[HSE06] Cs2Hg5Cl12 in C2/m: calculated band gap = 3.56 eV
[HSE06] LiTaSiO5 in Cc: calculated band gap = 5.53 eV